Crystal	Space group	System	Theory	Work function [eV]
SrSbSe2F	P4/nmm	sheet, 2 layers	PBEsol+D3(BJ)	5.0